| Formula | Symmetry | Method | Result |
|---|---|---|---|
| Sn4CuAuNi2 | P-3m1 | PBEsol | minimum optical phonon frequency ω_min at the Γ point (imaginary modes negative) 68.61 cm⁻¹ |
| SnPbS2 | P4/mmm | PET-MAD-S 1.6 (machine-learned potential) | cell volume per atom 25.8 Å3/atom |